Computed values

[hybrid DFT (HSE06)] F8TlV (No. 38), -1% axial strain in the [001] direction: CBM effective mass = 0.55 m_e
[MS-PBEl] hexagonal CW (No. 187), ε_biax = +1.5% in the (11-20) plane: computed VBM–CBM gap = 0.00 eV [measured: unstrained CW (P-6m2): band gap = 0 eV (a metal, no gap)]